DFT results

DFT-r2SCAN gives monoclinic rubidium potassium indium bromide Rb2KInBr4 [P2/m] a ⟨d⟩ from the K site to its 6 NNs of 3.330 Å.
DFT-HSE06 predicts that monoclinic potassium lanthanum ruthenium oxide KLa2RuO6 [C2/m] (remark: not the ground state) has a ⟨d⟩ from the K site to its 6 NNs of 2.632 Å.
DFT-PBEsol predicts that monoclinic potassium gold cobalt oxide K2AuCoO4 [Pm] has a ⟨d⟩ from the K site to its 6 NNs of 2.778 Å.
DFT-r2SCAN gives monoclinic KBaBO3 [C2/m] a ⟨d⟩ from the K site to its 6 NNs of 2.648 Å.